Computed values

We ran DFT (PBEsol) on HfMoN₂ [P6̄m2] ((112̄0) in-plane biaxial strain of +1.5%) and found that its computed Eg is 0.00 eV.